{"compound": "amorphous LuNbO4 on 4H-SiC", "method": "r²SCAN with hybrid band edges", "remark": "a learned potential made the glass; this method failed a lab check: barrier for electrons", "ΔEc (LuNbO4 relative to 4H-SiC) [eV]": -0.071}
{"compound": "H6Ir2MgTh", "space_group": "R-3m, no. 166", "system": "193Ir Mössbauer parameters", "method": "r²SCAN", "quadrupole splitting (QS) at the Ir site [mm/s]": -0.70, "electric field gradient (EFG) Vzz at iridium nuclei [×10²¹ V/m²]": -4.56, "η of the EFG at Ir": 0.00}
{"compound": "27R-CSi", "system": "holes", "method": "r²SCAN with spin–orbit coupling", "maximum PF/τ at 300 K [×10¹⁰ W/(m K² s)]": 11}
{"compound": "Ti6MnGa2", "space_group": "P-62m", "method": "r²SCAN with spin–orbit coupling", "μ_orb of Mn (spins ∥ c) [μ_B]": 0.011, "Mn orbital moment for magnetization along the b axis [μ_B]": 0.006}
{"compound": "LiMo4Nd2O16Tl", "space_group": "C2/c, no. 15", "system": "H_i", "method": "r²SCAN with HSE06 band edges", "remark": "4f levels left out", "(0/-1) acceptor level below the conduction band [eV]": 0.40}
{"compound": "K3SmGa3B12S12I", "space_group": "P6322", "system": "on the r2SCAN structure", "method": "r²SCAN+U, with Sm³⁺ and U = 5 eV", "calculated Eg [eV]": 0.66, "experiment": "optical gap 2.35 eV (diffuse reflectance)"}
{"compound": "BIrPd", "space_group": "Fdd2, no. 43", "system": "193Ir Mössbauer parameters", "method": "r²SCAN", "quadrupole splitting (QS) at the Ir site [mm/s]": 1.89, "electric field gradient (EFG) Vzz at iridium nuclei [×10²¹ V/m²]": 11.4, "η of the EFG at Ir": 0.66}
{"compound": "AuPt2V", "space_group": "P4/mmm, no. 123", "method": "r²SCAN", "ΘCW [K]": -402}
{"compound": "BiGaV2S6", "space_group": "P21/m", "method": "HSE06", "calculated Eg^dir [eV]": 1.67, "calculated band-gap energy (incl. SOC) [eV]": 1.63}
{"compound": "Ge4As2Te7(0001)/InPS4(100) junction", "method": "r²SCAN+rVV10", "potential step due to the interface dipole [eV]": -0.09}
{"compound": "HgZnTe2", "space_group": "P-4m2", "system": "interstitial Hg, in the growth that favours it most", "method": "r²SCAN+rVV10 with HSE06 band edges", "remark": "further charges may be stable", "defect formation energy of the +2 charge state for EF at the valence band edge [eV]": 0.54}
{"compound": "AsMn3", "space_group": "I4/mmm, no. 139", "method": "r²SCAN", "magnetisation μ0M [T]": 0.55, "spin polarization at EF [%]": -24}
{"compound": "Cs5I4N2", "space_group": "P2/m, no. 10", "method": "r²SCAN+rVV10", "E_hull [meV per atom]": 32, "E_coh [eV/atom]": 3.11, "crystal density [g/cc]": 4.19, "ΔHf (incl. SOC) [eV/atom]": -1.350}
{"compound": "4H-SiC(0001)/Yb3Si5 interface", "method": "r²SCAN", "interfacial energy σ [J m-2]": 1.86}
{"compound": "orthorhombic La(CO3)(OH)", "space_group": "P212121, no. 19", "system": "evaluated at temperature T = 300 K", "method": "r²SCAN", "κL along a [W m-1 K-1]": 2.5, "lattice thermal conductivity along [010] [W m-1 K-1]": 2.0}
{"compound": "N2Pu2Se", "space_group": "P-3m1, no. 164", "method": "r²SCAN", "mean Bader atomic volume of plutonium [Å³]": 17.7, "mean Bader atomic volume of nitrogen [Å³]": 13.2, "mean Bader atomic volume of selenium [Å³]": 27.1}